crystal, symmetry, system, theory, remark, result
cubic Ta-Fe compound TaFe, "Pm-3m, #221", -, SCAN+rVV10, -, mean density of states in a window of roughly ±0.2 eV centred on EF 0.622 states/eV per atom; mean magnitude of the group velocity on the Fermi surface 5.313 10⁵ m/s; degree of spin polarisation around EF 58.13 %; maximum site-projected spin moment 1.426 Bohr magnetons
tetragonal YNiSiN, "P4/nmm, #129", -, HSE06, -, mean density of states in a window of roughly ±0.2 eV centred on EF 0.277 states/eV per atom
Zr-Ti-Co-Pd compound ZrTiCoPd, -, "(110) film, ≈8-Å-thick layer with the outermost Co substituted by Ni, indices in the ordered crystal's lattice basis", r²SCAN, -, mean density of states in a window of roughly ±0.2 eV centred on EF 0.871 states/eV per atom
In5P2Sb3, Immm, -, r²SCAN, -, mean density of states in a window of roughly ±0.2 eV centred on EF 0.505 states/eV per atom
Zr3Pt3ZnAl2, -, "(010) film, about 12 Å thick ({10-10} on the underlying hexagonal axes), with Cu for the outermost Pt", r²SCAN, -, mean density of states in a window of roughly ±0.2 eV centred on EF 0.673 states/eV per atom
BaCuSi, P4/nmm, "(100) surface, 8.3 Å film", HSE06, doubtful, mean density of states in a window of roughly ±0.2 eV centred on EF 0.289 states/eV per atom
Au5Cu, -, "(010) film, about 8 Å thick ({11-20} on the underlying hexagonal axes), with Pd for the outermost Au", r²SCAN, -, mean density of states in a window of roughly ±0.2 eV centred on EF 0.387 states/eV per atom
tetragonal Ba-Zn-In compound BaZnIn3(100) slab, "I4mm, #107", film thickness 4.7 Å, SCAN+rVV10, -, mean density of states in a window of roughly ±0.2 eV centred on EF 0.521 states/eV per atom